{"formula": "ZnIn2S4", "sg": "R3m, no. 160", "xc": "r²SCAN+rVV10", "energy separation to the next band at the valence band maximum [eV]": 0.00, "minimum energy separation to the next conduction band for states near the CBM [eV]": 0.39, "closest approach in energy of the top valence band to the next lower band around the VBM [eV]": 0.00, "mean effective mass m* of the heavier charge carrier [m_0]": 0.81}
{"formula": "MgSb2O4", "sg": "P21/c, no. 14", "xc": "hybrid DFT (HSE06)", "calculated E_g^dir [eV]": 3.43}